With r2SCAN meta-GGA, we obtain for the Ga recoil in ordered In₀.₅Ga₀.₅As (single 15.7 eV PKA trajectory in CuAu-ordered zinc blende, 144-atom cell, T = 0 K, struck atom bonded to 4 As, kick [-0.61 -1 0.69] at 12° from the nearest bond, line passing 0.5 Å from the As atom 2.4 Å ahead) (remark: not checked against measurements) a maximum potential energy along the trajectory relative to the perfect crystal of 12.78 eV.
With r2SCAN molecular dynamics, we obtain for the O recoil in hafnium dioxide (HfO₂) (baddeleyite, monoclinic, a < b < c, β = 99°, PKA with 3 Hf nearest bonded neighbours, 192 atoms, 0 K, PKA [-0.48 0.21 1], angle to a bonded-neighbour direction 46°, impact parameter 1.1 Å relative to the O atom 2.5 Å ahead, ER = 88.7 eV, single trajectory) (remark: the pseudopotentials are a few % off in the closest collision) a potential energy relative to the perfect crystal at 2.41 fs of 5.69 eV, a potential energy relative to the perfect crystal at 3.82 fs of 12.28 eV, a potential energy relative to the perfect crystal at 5.65 fs of 15.12 eV, a potential energy relative to the perfect crystal at 8.3 fs of 26.39 eV, a potential energy relative to the perfect crystal at 12.55 fs of 28.58 eV and a potential energy relative to the perfect crystal at 18.33 fs of 16.98 eV.